DFT results

## 2H-AlN, V(N)-Li(Al) associate, charge 0, spin 1/2, about Cs symmetry, nucleus: Al with 3 N at 1.84 to 1.85 Å, with the most spin, mean of 2 alike
DD-PBE0 on HSE06 geometries results
remark: the isotropic part lacks core polarization
²⁷Al isotropic hyperfine coupling constant: 87.9 MHz
²⁷Al dipolar hyperfine coupling b (A_∥ = a_iso + 2b): 15.5 MHz